{"formula": "rhombohedral CdAlBiTe", "sg": "R3m", "xc": "HSE06", "theoretical E_g (direct) [eV]": 0.58}
{"formula": "NaOCN", "sg": "R3m", "xc": "HSE06+D3", "ε(0)": 4.1}
{"formula": "hexagonal SrGa2O4", "sg": "P63", "xc": "r2SCANh", "remark": "without LO-TO splitting", "highest phonon wavenumber at q = 0 (without LO–TO splitting) [1/cm]": 822}
{"formula": "cubic CaO", "sg": "Pm-3m", "experiment": "CaO (lime, cubic, Fm-3m): density = 3.32 g/cm³", "xc": "r2SCAN", "D_calc [g/cm³]": 3.81, "energy relative to competing phases [meV per atom]": 477}
{"formula": "W-phase YMgZn2", "xc": "r2SCAN", "magnetic moment [μ_B/atom]": 0.00}
{"formula": "monoclinic Cu2CdGeTeSe3", "sg": "Cm", "xc": "r2SCAN+rVV10", "maximum directional lattice thermal conductivity at 300 K from the Boltzmann transport equation with r2SCAN [W/(m·K)]": 4.03}
{"formula": "orthorhombic TiB", "sg": "Pnma", "case": "gap: HSE06", "xc": "r2SCAN, with independent particles", "absorber thickness for OD = 3 at λ = 193 nm [nm]": 50, "n (film, λ = 193 nm)": 1.62, "k_film(193 nm)": 2.14}
{"formula": "trigonal GeSiTe3", "sg": "P-31m", "xc": "r2SCAN+D4", "theoretical energy gap [eV]": 0.00}